Calculated properties

Al<sub>2</sub>Ca [Fd-3m], migration of a lattice Ca atom into a neighboring V_Ca site, jump vector (0.25, 0.25, 0.25) in fractional coordinates, jump length 3.46 Å by r2SCAN meta-GGA (remark: not checked against measurements) => energy barrier 0.67 eV